orthorhombic W3TiB4 in Pmm2, no. 25
functional: r²SCAN
average QTAIM charge of Ti: 1.45 e
average QTAIM charge of W: 0.72 e
average QTAIM charge of B: -0.90 e

orthorhombic KHg2SO3Cl3 in Cmc2_1, no. 36
functional: r²SCAN+rVV10
average QTAIM charge of K: 0.90 e
average QTAIM charge of Hg: 0.82 e
average QTAIM charge of S: 3.13 e
average QTAIM charge of Cl: -0.50 e
average QTAIM charge of O: -1.39 e

BaMg3Ga2 in Immm
functional: r²SCAN
average QTAIM charge of Ba: 1.11 e
average QTAIM charge of Mg: 1.37 e
average QTAIM charge of Ga: -2.61 e

monoclinic CuZnS2O8 in P2_1/c, no. 14
functional: r²SCAN+U
average QTAIM charge of Cu: 1.37 e
average QTAIM charge of Zn: 1.50 e
average QTAIM charge of S: 4.10 e
average QTAIM charge of O: -1.38 e

hexagonal Pd3Sc5 in P6_3/mcm, no. 193
functional: r²SCAN
average QTAIM charge of Sc: 1.36 e
average QTAIM charge of Pd: -2.18 e

tetragonal Dy9Sb5O5 in P4/n, no. 85
functional: r²SCAN
average QTAIM charge of Dy: 1.81 e
average QTAIM charge of Sb: -1.81 e
average QTAIM charge of O: -1.45 e

rhombohedral ordered Rb0.25Na0.75NO3 in R32, no. 155
functional: r²SCAN
average QTAIM charge of Rb: 0.90 e
average QTAIM charge of Na: 0.91 e
average QTAIM charge of N: 0.91 e
average QTAIM charge of O: -0.60 e

KInBr3 in P-3
functional: r²SCAN+rVV10
average QTAIM charge of K: 0.86 e
average QTAIM charge of In: 1.08 e
average QTAIM charge of Br: -0.65 e

Cs6Au3Br2Cl in C2/m
functional: r²SCAN+rVV10
average QTAIM charge of Cs: 0.81 e
average QTAIM charge of Au: -0.78 e
average QTAIM charge of Br: -0.83 e
average QTAIM charge of Cl: -0.85 e

tetragonal Mg3PN in P4/mbm, no. 127
functional: r²SCAN
average QTAIM charge of Mg: 1.67 e
average QTAIM charge of P: -2.48 e
average QTAIM charge of N: -2.53 e

orthorhombic MnNaKO2 in Cccm, no. 66
functional: r²SCAN+U
average QTAIM charge of K: 0.80 e
average QTAIM charge of Na: 0.84 e
average QTAIM charge of Mn: 1.32 e
average QTAIM charge of O: -1.48 e

tetragonal BiSn2Ga2 in P4/mbm, no. 127
functional: r²SCAN+rVV10
average QTAIM charge of Ga: 0.03 e
average QTAIM charge of Sn: -0.02 e
average QTAIM charge of Bi: -0.02 e

triclinic NpSe4Cl6 in P-1, no. 2
functional: r²SCAN+rVV10
average QTAIM charge of Np: 2.31 e
average QTAIM charge of Se: 0.33 e
average QTAIM charge of Cl: -0.61 e

monoclinic ScCoCsCl6 in C2, no. 5
functional: r²SCAN+U+rVV10
average QTAIM charge of Cs: 0.90 e
average QTAIM charge of Co: 1.29 e
average QTAIM charge of Sc: 2.02 e
average QTAIM charge of Cl: -0.70 e

tetragonal Hg2Ag2CsF7 in I4/mmm, no. 139
functional: r²SCAN
average QTAIM charge of Cs: 0.93 e
average QTAIM charge of Ag: 0.77 e
average QTAIM charge of Hg: 1.31 e
average QTAIM charge of F: -0.73 e

cubic Pb4Rb3F12 in Im-3, no. 204
functional: r²SCAN
average QTAIM charge of Rb: 0.91 e
average QTAIM charge of Pb: 1.69 e
average QTAIM charge of F: -0.79 e

triclinic AgInCr2O8·2H2O in P-1, no. 2
functional: r²SCAN
average QTAIM charge of Ag: 0.83 e
average QTAIM charge of In: 2.11 e
average QTAIM charge of Cr: 2.20 e
average QTAIM charge of O: -1.00 e
average QTAIM charge of H: 0.66 e

Sn2I3Br in P-3m1
functional: r²SCAN+rVV10
average QTAIM charge of Sn: 1.02 e
average QTAIM charge of I: -0.47 e
average QTAIM charge of Br: -0.61 e

orthorhombic V12Ge3As in Pmmm, no. 47
functional: r²SCAN
average QTAIM charge of V: 0.47 e
average QTAIM charge of Ge: -1.39 e
average QTAIM charge of As: -1.50 e

tetragonal CuYSb2 in P4/nmm, no. 129
functional: r²SCAN
average QTAIM charge of Y: 1.68 e
average QTAIM charge of Cu: -0.10 e
average QTAIM charge of Sb: -0.79 e

orthorhombic CuZrY in Cmcm, no. 63
functional: r²SCAN
average QTAIM charge of Y: 1.45 e
average QTAIM charge of Zr: 0.21 e
average QTAIM charge of Cu: -1.66 e

monoclinic PtRhSb6 in C2/m, no. 12
functional: r²SCAN+rVV10
average QTAIM charge of Rh: -0.60 e
average QTAIM charge of Pt: -0.89 e
average QTAIM charge of Sb: 0.25 e

monoclinic Mn3K2S4 in P2/c, no. 13
functional: r²SCAN
average QTAIM charge of K: 0.84 e
average QTAIM charge of Mn: 1.12 e
average QTAIM charge of S: -1.26 e

CsRb2FeCl5 in I4/mcm
functional: r²SCAN+U+rVV10
average QTAIM charge of Cs: 0.87 e
average QTAIM charge of Rb: 0.86 e
average QTAIM charge of Fe: 1.30 e
average QTAIM charge of Cl: -0.78 e

triclinic V5MgO12 in P1, no. 1
functional: r²SCAN+U
average QTAIM charge of Mg: 1.78 e
average QTAIM charge of V: 2.23 e
average QTAIM charge of O: -1.08 e

tetragonal MgSc2GeC in P4/mmm, no. 123
functional: r²SCAN
average QTAIM charge of Sc: 1.61 e
average QTAIM charge of Mg: 1.61 e
average QTAIM charge of Ge: -2.27 e
average QTAIM charge of C: -2.57 e

tetragonal VTiMg14O16 in P4/mmm, no. 123
functional: r²SCAN+U
average QTAIM charge of Mg: 1.74 e
average QTAIM charge of Ti: 1.51 e
average QTAIM charge of V: 1.45 e
average QTAIM charge of O: -1.71 e

monoclinic Ge3TeSe2 in P2_1/m, no. 11
functional: r²SCAN+rVV10
average QTAIM charge of Ge: 0.60 e
average QTAIM charge of Te: -0.39 e
average QTAIM charge of Se: -0.70 e

tetragonal Ag6BaAs2 in P4/mmm, no. 123
functional: r²SCAN
average QTAIM charge of Ba: 1.36 e
average QTAIM charge of Ag: 0.00 e
average QTAIM charge of As: -0.70 e

Fe3Pd4Cu2 in C2/m
functional: r²SCAN
average QTAIM charge of Fe: 0.64 e
average QTAIM charge of Pd: -0.46 e
average QTAIM charge of Cu: -0.04 e

hexagonal Zr3C2S in P6_3/mmc, no. 194
functional: r²SCAN
average QTAIM charge of Zr: 1.88 e
average QTAIM charge of C: -2.13 e
average QTAIM charge of S: -1.38 e

hexagonal In3RhNi2Mg3 in P-62m, no. 189
functional: r²SCAN
average QTAIM charge of Mg: 1.56 e
average QTAIM charge of Ni: -0.82 e
average QTAIM charge of Rh: -2.16 e
average QTAIM charge of In: -0.29 e